First-principles data

At the LAK on r2SCAN geometries level, a Ga atom (bonded to 5 O; 3.01 Å from the defect) at interstitial H (charge -1; as a hydroxyl; nearest metals In at 2.6 Å, Zn at 2.6 Å, Ga at 3.0 Å, Ga at 3.0 Å and Ga at 3.1 Å) in amorphous InGaZnO4 of low density (5.24 g/cm³) (remark: such values missed their lab check; a learned potential made the glass; metals trap two of the electrons, and in HSE06 such forms are almost never as stable as charge +1) shows a quadrupole coupling C_Q of ⁷¹Ga of 14.7 MHz.